Simulation summary

We ran HSE06 on a neutral Va_Ge center (4-fold site) in La₂NbIr₄Ge₃ (lanthanum niobium iridium germanide) (P4̄m2, tetragonal) (30-atom supercell) and found that its D(E) averaged from about 0.4 eV below to about 0.4 eV above EF is 0.490 states/eV per atom. We ran PBEsol on a neutral Va_Ti center (site 1 of 2) in Zr₅Ti₃N₈ (zirconium titanium nitride) (Cmm2, orthorhombic) (32-atom supercell) and found that its D(E) averaged from about 0.4 eV below to about 0.4 eV above EF is 0.330 states/eV per atom. We ran HSE12s on Cr substituting for V in V2MoSi (P42/mmc) (1 in 16) (remark: doubtful: the average over energy may be far from the value at the Fermi level itself, and can even change the other way) and found that its D(E) averaged from about 0.4 eV below to about 0.4 eV above EF is 0.365 states/eV per atom. When In substituting for Ga in Sc4Pt3Ga (R-3m) (1 in 4) is calculated with PBEsol, the D(E) averaged from about 0.4 eV below to about 0.4 eV above EF is 0.656 states/eV per atom. When Ti7WSn2C4P2 (P3m1) (middle pair) is calculated with PBEsol, the D(E) averaged from about 0.4 eV below to about 0.4 eV above EF is 0.393 states/eV per atom and the pair interaction energy (negative = attractive) is -0.106 eV. When In substituting for Cd in Cd2Zn3O5 (R-3m) (1 in 8) is calculated with PBEsol, the D(E) averaged from about 0.4 eV below to about 0.4 eV above EF is 0.030 states/eV per atom. When a neutral S-on-Se antisite (site 2 of 3) in Hf2Ta2S5Se3 (P3m1) (36-atom cell) is calculated with optB88-vdW, the D(E) averaged from about 0.4 eV below to about 0.4 eV above EF is 0.356 states/eV per atom. We ran optB86b-vdW on an Au_Pd center (site 1 of 4) in intermetallic NbPd₉Ag₂ (P4/mmm, tetragonal) (on 1 of 18 sublattice sites) and found that its D(E) averaged from about 0.4 eV below to about 0.4 eV above EF is 0.839 states/eV per atom. We ran HSEsol on a neutral Si-on-Pd antisite (5-fold site) in Sr2Pd3AlSi4 (P-4m2) (30-atom cell) and found that its D(E) averaged from about 0.4 eV below to about 0.4 eV above EF is 0.279 states/eV per atom. When intermetallic Ti₄AuGa₃ (P4/mmm, tetragonal) is calculated with PBEsol, the D(E) averaged from about 0.4 eV below to about 0.4 eV above EF is 0.782 states/eV per atom. We ran HSE06 on a Ge_C center in Si₅C (P4̄m2, tetragonal) (on 1 of 8 sublattice sites) and found that its D(E) averaged from about 0.4 eV below to about 0.4 eV above EF is 0.014 states/eV per atom. When a Pb_Sn center in SnZnCrSe₄ (tin zinc chromium selenide) (Imma, orthorhombic) (on 1 of 4 sublattice sites) is calculated with PBEsol, the D(E) averaged from about 0.4 eV below to about 0.4 eV above EF is 0.303 states/eV per atom, the degree of spin polarisation around EF is 19.37 %, the M_tot per cell is 10.81 Bohr magnetons and the largest single-site spin moment (m_max) is 2.757 Bohr magnetons. We ran r²SCAN+SOC on a Sn_Zr center in Zr₂S (zirconium sulfide) (P6₃/mmc, hexagonal) (on 1 of 16 sublattice sites) and found that its D(E) averaged from about 0.4 eV below to about 0.4 eV above EF is 0.473 states/eV per atom. When a neutral N vacancy (site 2 of 4) in Zr2MoN3 (C2/m) (36-atom cell) is calculated with r²SCAN, the D(E) averaged from about 0.4 eV below to about 0.4 eV above EF is 0.316 states/eV per atom. We ran HSE12s on a neutral Cᵢ center in intermetallic Nb₃Zn (Pm3̄n, cubic) (32-atom supercell) and found that its D(E) averaged from about 0.4 eV below to about 0.4 eV above EF is 0.836 states/eV per atom. When La2Pd2Pt2AgGa3 (I212121) is calculated with mBEEF, the D(E) averaged from about 0.4 eV below to about 0.4 eV above EF is 0.542 states/eV per atom. When a neutral Cᵢ center in intermetallic WCrCo₂ (P4/mmm, tetragonal) (32-atom supercell) is calculated with HSE06, the D(E) averaged from about 0.4 eV below to about 0.4 eV above EF is 0.437 states/eV per atom. When an Au_Ta center (site 1 of 2) in TaSe₃ (tantalum selenide) (P2₁/m, monoclinic) (on 1 of 12 sublattice sites) is calculated with rMS-RPBEl, the D(E) averaged from about 0.4 eV below to about 0.4 eV above EF is 0.255 states/eV per atom. We ran PBEsol on Mo2WPt12 (I4/m) and found that its D(E) averaged from about 0.4 eV below to about 0.4 eV above EF is 0.861 states/eV per atom and its ΔH_mix relative to MoPt₄ (I4/m) and WPt₄ (I4/m) is -0.249 meV per atom. We ran PBEsol on a Cu_Co center (next to 4 Ge, 2 Pd and 6 Ti) in Ti₂CoPdGe₂ (titanium cobalt palladium germanide) (Amm2, orthorhombic) (on 1 of 6 sublattice sites) and found that its D(E) averaged from about 0.4 eV below to about 0.4 eV above EF is 0.761 states/eV per atom, its degree of spin polarisation around EF is -3.09 %, its M_tot per cell is 3.121 Bohr magnetons and its largest single-site spin moment (m_max) is 0.546 Bohr magnetons. We ran r²SCAN+rVV10 on a neutral Va_Pt center (site 1 of 5) in intermetallic Pt₅Cu₃ (P1, triclinic) (24-atom supercell) and found that its D(E) averaged from about 0.4 eV below to about 0.4 eV above EF is 0.856 states/eV per atom. When a neutral Ag_Cu center in intermetallic Ag₂Cu (P4/mmm, tetragonal) (24-atom supercell) is calculated with PBEsol, the D(E) averaged from about 0.4 eV below to about 0.4 eV above EF is 0.271 states/eV per atom. When an As_Ge center (next to 1 Al, 3 Mg and 3 Y) in MgYAlGe₂ (magnesium yttrium aluminum germanide) (P3m1, trigonal) (on 1 of 12 sublattice sites) is calculated with BEEF-vdW (remark: doubtful), the D(E) averaged from about 0.4 eV below to about 0.4 eV above EF is 0.183 states/eV per atom. We ran BEEF-vdW on a neutral Va_N center (next to 2 Hf and 4 Zr) in Hf₂Zr₂N₃ (hafnium zirconium nitride) (P1̄, triclinic) (28-atom supercell) and found that its D(E) averaged from about 0.4 eV below to about 0.4 eV above EF is 0.406 states/eV per atom.